DFT results

Si:Hf₀.₅Zr₀.₅O₂ in the antipolar Pbca phase, 6.25 cation% Si, on a (111) polar-phase template at -3% epitaxial strain, in its own energetically favored orientation, one Hf₁₅Zr₁₅Si₂O₆₄ quasirandom configuration
functional: r2SCAN+rVV10
average volume per cation: 32.00 Å³
mean biaxial stress (tension positive): -9.4 GPa

Si0.5Ge0.5(100)-(2×1), with one F on each dimer atom, etch step (*Ge)(*Si)SiF2 + F(g) → (*Si)SiF3 + *Ge• (F• breaking the Si-Ge back bond, from the Si side; once the site has reacted with 1 F2), at a site where one Si atom starts bonded to F at 1.59, F at 1.59, Si at 2.34, Ge at 2.38 Å, 1.22 nm² cell
functional: r2SCAN+rVV10
remark: this method missed its lab check on barriers; no saddle was found; one random arrangement of the alloy; semilocal DFT tends to lower or remove radicals' barriers
activation energy from the initial state: 0.00 eV

the reaction Co(C2H5)Cl* + H* → CoCl* + C2H6* on Co(0001)
functional: harmonic transition-state theory on RPBE//rev-vdW-DF2
remark: the saddle is only one stage's, and another may be higher; DFT didn't follow the whole path
log10 of the forward rate constant in s⁻¹ at 200 °C, per site at unit coverages: 8.2
log10 of the forward rate constant in s⁻¹ at 300 °C, per site at unit coverages: 9.2
log10 of the forward rate constant in s⁻¹ at 400 °C, per site at unit coverages: 9.9
log10 of the reverse rate constant in s⁻¹ at 300 °C, per site at unit coverages: 3.5

Br-loss channel forming InH⁻ in DEA to gaseous InHBr
functional: B2GP-PLYP-D3(BJ)//ωB97X-D3(BJ)
remark: not checked against measurements
0 K thermochemical limit for the reaction: 1.95 eV

amorphous SiO₂ surface bearing 4.1 OH groups per nm², dichlorobis(cyclopentadienyl)hafnium adsorbed on a full inhibitor layer of (dimethylamino)trimethylsilane (bound by SiMe3(NMe2) + H* → SiC3H9* + C2H7N; 2.8 per nm²), less one molecule per cell,, cell footprint 1.45 nm², gas pressure set to 10 Pa
functional: transition-state theory on r2SCAN+rVV10
remark: not checked against measurements; one patch of a glass that a learned potential made; the slab has a lower form; with estimated vibrations
log10(θ) at adsorption-desorption equilibrium for the intact molecule, 250 °C, reactions ignored: -6.5

lone Mo adatom on an Mg-doped Mo(110) surface (1/4 of top-layer sites substituted)
functional: RPBE
remark: the same calculation in r2SCAN+rVV10 missed its lab check on metal adatoms; the added element's arrangement is assumed
Eb of the adatom relative to the free atom (negative = bound): -4.809 eV

amorphous-phase Ga₂O₃, O atom (bonded to 2 Ga; to 3 Ga without the defect; 3.30 Å from the defect) at interstitial H (charge -1; as a hydroxyl; nearest metals Ga at 2.2 Å, Ga at 2.7 Å, Ga at 3.0 Å, Ga at 3.2 Å and Ga at 3.3 Å)
functional: HSE06 on r2SCAN geometries
remark: such values missed their lab check; a learned potential made the glass; metals trap two of the electrons, and in HSE06 such forms are almost never as stable as charge +1; includes a lasting rearrangement of the glass
¹⁷O quadrupolar coupling constant C_Q: 6.60 MHz

argutite (GeO₂), Si_Ge, with 1 × 10²⁰ cm⁻³ of charge-neutral defects
functional: HSE06 (partly with r2SCAN force constants) + T-matrix and Boltzmann transport
remark: the same calculation in r2SCAN missed its lab check
mean phonon-defect scattering rate at 1.5 THz (force-constant perturbation only): 0.033 ns⁻¹
mean phonon-defect scattering rate at 2 THz (force-constant perturbation only): 0.084 ns⁻¹
mean phonon-defect scattering rate at 3 THz (force-constant perturbation only): 0.33 ns⁻¹
mean phonon-defect scattering rate at 4 THz (force-constant perturbation only): 1.3 ns⁻¹
mean phonon-defect scattering rate at 6 THz (force-constant perturbation only): 19 ns⁻¹
mean phonon-defect scattering rate at 8 THz (force-constant perturbation only): 22 ns⁻¹

uncovered amorphous Al₂O₃ surface, reaction Al(acac)2* + Hacac(g) → Al(acac)3* + H* (on O) at a top Al atom (originally bonded to 3 O), surface unit cell of 1.11 nm²
functional: HSE06-D3(BJ)//r2SCAN+rVV10
remark: not checked against measurements; a state may be metastable; crowded by its periodic images; one patch of a glass that a learned potential made
energy change on ligand uptake: -1.12 eV

OH-covered Cu₂O(100) (5.6 bridging OH per nm²), a model for native Cu oxide, tricarbonyl(cycloheptatriene)molybdenum adsorbed, 1.43 nm² surface unit cell
functional: transition-state theory on HSE06-D3(BJ)//r2SCAN+rVV10
remark: not checked against measurements
Arrhenius activation energy of molecular desorption at 250 °C: 0.96 eV
base-10 logarithm of the rate constant for desorption of the intact molecule in s⁻¹ at 150 °C: 6.5
base-10 logarithm of the rate constant for desorption of the intact molecule in s⁻¹ at 250 °C: 8.7
base-10 logarithm of the rate constant for desorption of the intact molecule in s⁻¹ at 350 °C: 10.2
base-10 logarithm of the rate constant for desorption of the intact molecule in s⁻¹ at 450 °C: 11.2

F-loss channel forming GeF(NH₂)⁻ in DEA to gaseous GeF₂(NH₂)
functional: CCSD(T)//ωB97X-D3(BJ)
remark: not checked against measurements
0 K thermochemical limit for the reaction: 3.01 eV

restructured fluorinated (-111)-oriented monoclinic ZrO₂ surface with F, after exchanging 4.5 × 10¹⁴ O atoms/cm² for 2 F apiece, reaction O(surface) + F2(g) → 2 F(surface) + 1/2 O2(g), surface unit cell of 1.33 nm²
functional: HSE06//r2SCAN+rVV10
remark: not checked against measurements; a rebuilt layer, which a real surface needn't reach
cumulative average reaction energy up to this coverage, starting from zero: -4.31 eV

Cu [Fm-3m, No. 225], (W_Cu + v_Cu) complex, at the energy minimum of the migration path
functional: r2SCAN
remark: a rival form or path lies close; the same calculation in PBEsol missed its lab check
trace of the relaxation volume tensor: 1.6 Å³

substrate-free HfO₂ film 5 cation layers thick, cut parallel to the (011) plane of the non-polar Pbcn crystal, clean slab, indexed to a 4.9 × 5.7 × 5.2 Å bulk cell
functional: HSE06 on r2SCAN+rVV10 geometries
remark: not checked against measurements; it may have no barrier to the lower form; only metastable; the k-mesh can miss a band edge
mean ionization potential (IP) of the top and bottom surfaces: 7.36 eV
electron affinity χ (two-surface average): 1.85 eV
calculated band gap (counting any surface states): 5.5 eV

a-In–Ga–Zn–O with cation ratio In:Ga:Zn = 10:1:1, In atom (bonded to 5 O at 2.03 to 2.20 Å), quenched structure 4, no defects
functional: r2SCAN with semicore states
remark: such values missed their lab check, which had only other elements; a learned potential made the glass
¹¹⁵In quadrupolar coupling constant C_Q: -213 MHz

freestanding (001)-oriented film of TiO₂ in the α-PbO₂ structure (Pbcn, 6 cation layers thick), clean slab, indexed to a 4.5 × 5.5 × 4.9 Å bulk cell
functional: HSE06 on r2SCAN+rVV10 geometries
remark: not checked against measurements; the k-mesh can miss a band edge
mean ionization potential (IP) of the top and bottom surfaces: 8.00 eV
electron affinity χ (two-surface average): 3.90 eV
calculated band gap (counting any surface states): 4.1 eV